DFT results

Within r²SCAN+rVV10, the reaction O-H* + O-La(C5H5)2* → (O)2La(C5H5)* + CpH (later ligand exchange; following O-H* + LaCp3 → O-La(C5H5)2* + CpH; the grafted La is bonded to one O and two OH of the surface) on hydroxylated hexagonal La2O3(0001), with 10.0 OH per nm² (1.20 nm² cell) is found to have a transition-state interatomic distance of the H–C bond made in the reaction of 1.20 Å, a transition-state interatomic distance of the La–O bond made in the reaction of 2.45 Å, a d(O–H) at the TS (bond cleaved) of 1.56 Å, a length of the shortest of 5 scissile La–C bonds in the TS geometry of 3.24 Å, a TS bond length r(La–C), longest of 5 bonds broken in the reaction of 3.44 Å and a lower bound on ν_imag at the transition state of 222 1/cm. Within r²SCAN+rVV10, the reaction Zn-O-H* + GaMe3 → Zn-O-GaMe2* + CH4 (next cycle's ligand exchange; following O-H* + ZnMe2 → O-ZnMe* + CH4 and then O-ZnMe* + H2O → O-Zn(OH)* + CH4; the grafted Zn is bonded to one O and one OH of the surface) on α-cristobalite SiO2(101) with 4.9 single silanols per nm² (1.63 nm² cell) is found to have a TS bond length of the new H-C bond of 1.44 Å, a TS bond length of the new Ga-O bond of 2.03 Å, a TS bond length of the scissile O-H bond of 1.22 Å, a TS bond length of the scissile Ga-C bond of 2.21 Å and a lower bound on the magnitude of the TS imaginary frequency of 1217 1/cm.